Mg4Ag3In (space group P4/mmm) by r²SCAN+D3(BJ) => density of states within about 0.2 eV of the Fermi level 0.245 states/eV per atom
Nb3C (space group Cmcm) by optB86b-vdW => density of states within about 0.2 eV of the Fermi level 0.484 states/eV per atom
ZrRhPdCu (space group Pmmm) by DFT-PBEsol => density of states within about 0.2 eV of the Fermi level 0.206 states/eV per atom, mean Fermi velocity 3.995 10⁵ m/s, shear modulus (Hill average) 88.18 GPa, Young's modulus (Hill average) 229.7 GPa, Drude plasma energy (mean over directions) 2.872 eV, resistivity times mean free path, ρλ (mean over directions) 35.97 10⁻¹⁶ Ω m²
AlPbP (space group P3m1) by LAK => density of states within about 0.2 eV of the Fermi level 0.431 states/eV per atom
Rh2PdZn3 (space group P4/mmm), +0.5% biaxial strain in the (100) plane by r²SCAN+D3(BJ)-ATM => density of states within about 0.2 eV of the Fermi level 0.365 states/eV per atom, energy relative to the unstrained cell 0.440 meV/atom, mean in-plane stress, positive in tension 1.091 GPa
PtGeSi (space group F-43m) by DFT (LDA) => density of states within about 0.2 eV of the Fermi level 0.411 states/eV per atom, mean Fermi velocity 8.751 10⁵ m/s
AgCu2Pt (space group I-4m2) by DFT-HSE06 => density of states within about 0.2 eV of the Fermi level 0.256 states/eV per atom
BaNiZnAl2 (space group I4mm) by DFT-PBEsol => density of states within about 0.2 eV of the Fermi level 0.768 states/eV per atom, shear modulus (Hill average) 20.50 GPa, Young's modulus (Hill average) 54.84 GPa, elastic constant C11 84.31 GPa, elastic constant C12 43.56 GPa, elastic constant C13 46.68 GPa
Ir3Ga (space group Cmmm) by DFT-PBEsol => density of states within about 0.2 eV of the Fermi level 0.723 states/eV per atom, mean Fermi velocity 4.893 10⁵ m/s, Drude plasma energy (mean over directions) 6.679 eV, resistivity times mean free path, ρλ (mean over directions) 7.322 10⁻¹⁶ Ω m²
Nb4Mo3Pt (space group Pmmm), +4.5% biaxial strain in the (001) plane, other dimensions held by DFT-PBEsol => density of states within about 0.2 eV of the Fermi level 0.776 states/eV per atom, energy relative to the unstrained cell 95.53 meV/atom, mean in-plane stress, positive in tension 18.70 GPa
BaSrAu2Ga2Sn4 (space group Amm2) by r²SCAN+rVV10 (remark: doubtful) => density of states within about 0.2 eV of the Fermi level 0.344 states/eV per atom
MgYIr2Ge2 (space group P-3m1) by DFT-r2SCAN => density of states within about 0.2 eV of the Fermi level 0.396 states/eV per atom
TiIrCu (space group I4mm), on the lattice of TiNiCu by DFT (LDA) => density of states within about 0.2 eV of the Fermi level 0.322 states/eV per atom, mean Fermi velocity 2.811 10⁵ m/s, Drude plasma energy (mean over directions) 2.500 eV, Drude plasma energy (in the basal plane) 2.744 eV, Drude plasma energy (along c) 1.920 eV, resistivity times mean free path, ρλ (mean over directions) 33.59 10⁻¹⁶ Ω m²
Sc2Co3Ga (space group R-3m), +0.5% uniaxial strain along [1-100] by DFT-PBEsol => density of states within about 0.2 eV of the Fermi level 1.208 states/eV per atom, energy relative to the unstrained cell 0.193 meV/atom, uniaxial stress, positive in tension 0.967 GPa
In2Al3N3P2 (space group R3m) by DFT-HSE06 => density of states within about 0.2 eV of the Fermi level 0.054 states/eV per atom
Ti2Mo (space group Cmcm) by DFT-PBEsol => density of states within about 0.2 eV of the Fermi level 1.294 states/eV per atom